Computed values

compound; case; method; remark; effect of solute on work of separation, per solute atom, Rice-Wang (positive = cohesion-enhancing, negative = embrittling), ground-state solute site on either fracture surface [eV]; solute-induced change in work of separation, with the solute at its most stable site on either fracture surface [J/m2]
Cl at the Σ9 (111)/(-1-15)[1-10] ATGB of fcc Cu; 1.00 nm² per solute atom; DFT (r2SCAN); only its sign was checked against measurements; -3.34; -0.54
fcc Ir Σ9 (221)[1-10] symmetrical tilt grain boundary with O impurity; 0.89 nm² per solute atom; DFT (r2SCAN); only its sign was checked against measurements; -3.46; -0.62